First-principles data

With rev-vdW-DF2, we obtain for SnGe8C7 (space group P3m1) a density of states within about 0.4 eV of the Fermi energy of 0.212 states/eV per atom. Calculations on CoGe4 (space group P3121, no. 152) with r2SCAN+rVV10 yield a density of states within about 0.4 eV of the Fermi energy of 0.221 states/eV per atom. Calculations on Nb7Ni6 (space group R-3m) (at 10 GPa) with GGA-PBEsol yield a density of states within about 0.4 eV of the Fermi energy of 0.960 states/eV per atom. Calculations on Zn2Mn (space group Pmn21, no. 31) with BEEF-vdW yield a density of states within about 0.4 eV of the Fermi energy of 0.638 states/eV per atom and a maximum local spin moment of 2.994 μB. Calculations on CuMoTi6 (space group Cmmm, no. 65) with SG4 yield a density of states within about 0.4 eV of the Fermi energy of 1.350 states/eV per atom. With GGA-PBEsol, we obtain for Bi3Pd8Sr4Sb (space group Fmm2, no. 42) (+3% biaxial strain in the (010) plane) a density of states within about 0.4 eV of the Fermi energy of 0.469 states/eV per atom, an energy relative to the unstrained structure of 12.28 meV/atom and a mean in-plane stress σ∥ (positive = tensile) of 2.665 GPa. With AM05, we obtain for AlMo3C2 MAX phase (on the lattice of Mo3GaC2) a density of states within about 0.4 eV of the Fermi energy of 0.707 states/eV per atom. With GGA-PBEsol, we obtain for NiCo3Zr4Si4 (space group Pm, no. 6) (+0.75% shear strain between [010] and [001]) a density of states within about 0.4 eV of the Fermi energy of 0.705 states/eV per atom, an energy relative to the unstrained structure of 0.319 meV/atom and a shear stress of 0.939 GPa. Calculations on Pt3SeS3Te2 (space group P3m1, no. 156) (P3m1 order with 33% unlike pairs) with rev-vdW-DF2 yield a density of states within about 0.4 eV of the Fermi energy of 0.351 states/eV per atom. With GGA-PBEsol, we obtain for In4SbAs3Ge4S4 (space group R3m, no. 160) a density of states within about 0.4 eV of the Fermi energy of 0.059 states/eV per atom. With LAK, we obtain for ReTa3S8 (space group P-6m2, no. 187) (+4.5% biaxial strain in the (0001) plane) a density of states within about 0.4 eV of the Fermi energy of 0.584 states/eV per atom. Calculations on Ni2Li (space group Imma, no. 74) with HSE yield a density of states within about 0.4 eV of the Fermi energy of 0.191 states/eV per atom, a spin polarisation of the electronic states near the Fermi level of 14.49 % and a maximum local spin moment of 1.028 μB. Calculations on Bi9Se4S2 (space group P-1, no. 2) with BEEF-vdW yield a density of states within about 0.4 eV of the Fermi energy of 0.403 states/eV per atom. With DFT-LDA, we obtain for NbP6O12 (space group R-3, no. 148) (+2.4% biaxial strain in the (0001) plane, other dimensions held) a density of states within about 0.4 eV of the Fermi energy of 0.286 states/eV per atom. Calculations on Fe3Pd8 (space group C2/m) with PBEsol+SOC yield a density of states within about 0.4 eV of the Fermi energy of 0.891 states/eV per atom, a maximum local spin moment of 3.233 μB and a largest absolute orbital contribution to an atom's magnetic moment of 0.075 μB. With r²SCAN, we obtain for CoCu4 (space group P42/m) a density of states within about 0.4 eV of the Fermi energy of 0.458 states/eV per atom, a spin polarisation of the electronic states near the Fermi level of -39.44 % and a maximum local spin moment of 1.783 μB.